First-principles data

r²SCAN+rVV10//rev-vdW-DF2 gives the reaction AlH3(N(CH3)3)* → AlH3* + N(CH3)3* on Al-terminated γ-TiAl(110) precovered with 3.7 CH3CH(CH3)O per nm² (1.37 nm² cell) (remark: the same calculation in rev-vdW-DF2 missed its lab check on clean surfaces' barriers; the layer rearranges into a higher form than its reference, and a lower one may exist; it may split as it lands; the search may have missed a lower arrangement of the layer; the barrier may be far too high, as the top wasn't joined to the reactant; no saddle, as the path falls straight to the products; the slab's lower magnetic state isn't used) an energy of the proposed path's top above the adsorbed reactant of 1.06 eV.

RPBE//rev-vdW-DF2 predicts that the reaction Ru(C6H6)(chd)* → Ru(C6H6)* + chd* on Ru(10-15) precovered with 5.9 O per nm² (1.69 nm² cell, chd: 1,3-cyclohexadiene) (remark: the layer rearranges into a higher form than its reference, and a lower one may exist; an adsorbate's ring lies on the surface, and has nearly left its metal; the barrier may be far too high, as the path may not begin at the reactant's lowest pose; the search may have missed a lower arrangement of the layer; no saddle was found on the path) has an energy of the proposed path's top above the adsorbed reactant of 0.20 eV.

RPBE//rev-vdW-DF2 predicts that Zn(C2H5)2Cl(a) → Zn(C2H5)2(a) + Cl(a) on the W(110) facet (remark: a bond is so stretched that an adsorbate may be little more than its pieces; no saddle, as the path falls straight to the products; the top lies below the separated reactants or products) has an energy of the proposed path's top above the adsorbed reactant of -0.05 eV.

r²SCAN+rVV10//rev-vdW-DF2 gives Si3H8_ad → SiH3SiH2_ad + SiH3_ad on Cl-precovered NiSi2(111) (Si-term., 8.7 Cl_ad/nm²) (1.15 nm² surface supercell) (remark: the same calculation in rev-vdW-DF2 missed its lab check on clean surfaces' barriers; the surface itself rearranges; no saddle, and the path may rise further) an energy of the proposed path's top above the adsorbed reactant of 2.90 eV and an energy of the proposed path's top relative to the gas-phase reactant of 2.53 eV.